INT2 for Ga–P cleavage by HF in the GaP cluster model Ga(OH)₂(H₂O)-PH₂ in aqueous solution, 4 further explicit waters, etchant at 1 mol/L, a path on which the metal first binds the new group; at this point: with the bond whole and a new group other than water on the metal by B3LYP-D4/C-PCM -> Ga-P distance (bond to the leaving group) 2.712 Å, Ga-F distance (new bond) 1.842 Å, angle between the new bond and the bond to the leaving group 83 degrees